Task: estimate the HSE06 on r2SCAN geometries result for a Ga atom (bonded to 4 O; 3.15 Å from the defect) at an O vacancy (charge +2; the missing O was bonded to 1 Ga and 2 Zn; nearest metals Zn at 2.2 Å, Ga at 2.5 Å, Zn at 2.8 Å, Ga at 3.1 Å and Ga at 3.5 Å) in InGaZnO₄ in the amorphous phase (remark: such values missed their lab check; a learned potential made the glass).
Answer: C_Q (e²qQ/h) of ⁷¹Ga -29.6 MHz